First-principles data

r2SCAN+rVV10 run on a free-standing (11-20) film of 6 cation layers cut from α (corundum, R-3c) Al2O3, indexed on a 4.8 × 4.8 × 13.0 Å cell, at -2% biaxial strain, bare (remark: not checked against measurements) finished: bulk in-plane stress parallel to the 5.01 Å cell axis at the film's strain (negative if compressive) = -12.47 GPa, in-plane stress perpendicular to the 5.01 Å cell edge in the bulk crystal at the same strain (tensile positive) = -11.47 GPa, magnitude of the in-plane shear stress along the 5.01 Å cell edge in the bulk crystal at the same strain = 0.18 GPa, diagonal component of the surface stress tensor along the 5.01 Å cell edge (tension positive) = 4.24 N/m, τ_⊥ (surface stress normal to the 5.01 Å cell edge, tension positive) = 7.73 N/m, magnitude of the surface shear stress along the 5.01 Å cell edge = 0.66 N/m
r2SCAN+rVV10 run on a free-standing (001) film of 6 cation layers cut from monoclinic (P21/c) HfO2, at -1.5% biaxial strain, bare (remark: not checked against measurements) finished: bulk in-plane stress parallel to the 5.01 Å cell axis at the film's strain (negative if compressive) = -6.72 GPa, in-plane stress perpendicular to the 5.01 Å cell edge in the bulk crystal at the same strain (tensile positive) = -7.50 GPa, magnitude of the in-plane shear stress along the 5.01 Å cell edge in the bulk crystal at the same strain = 0.00 GPa, diagonal component of the surface stress tensor along the 5.01 Å cell edge (tension positive) = 3.51 N/m, τ_⊥ (surface stress normal to the 5.01 Å cell edge, tension positive) = 5.98 N/m, magnitude of the surface shear stress along the 5.01 Å cell edge = 5.63 N/m